PBEsol run on monoclinic GaScO3 (space group C2/m, #12) (remark: doubtful: it includes the strain energy of another functional's geometry) finished: formation energy = -2.73 eV/atom
HSE06@PBE run on orthorhombic CdMg2O3(0 1 0) surface (space group Immm, #71), slab thickness = 6.7 Å finished: calculated smallest direct gap = 3.354 eV
MACE-MPA-0+D3(BJ) (machine-learned potential) run on 1T-HfSe2 (space group P-3m1), sheet, 4 layers finished: cleaving energy = 0.49 J/m²
r2SCAN+D3(BJ) run on trigonal Ga3InS4 (space group P3m1, #156), neutral gallium vacancy (site 2 of 3), supercell of 32 atoms finished: average outward displacement of the defect's nearest neighbors = 0.005 Å, maximum host-atom displacement Δr_max = 0.690 Å
PBEsol run on ThRh3 (space group Pm-3m) finished: electronic density of states near the Fermi level (within about 0.4 eV) = 0.929 states/eV per atom
PBE run on monoclinic HfCdO3 (space group C2/m, #12) finished: calculated smallest direct gap = 2.724 eV
HSE06@PBE run on 3R-ZrCl2, sheet, 3L finished: calculated bandgap energy = 1.40 eV
HSE06@PBE run on orthorhombic Ta2O5(0 1 0) surface (space group Pmmn, #59), slab thickness = 6.6 Å finished: calculated bandgap energy = 3.73 eV; vs lab value: bulk Ta2O5 (phase not stated): band gap 3.9 eV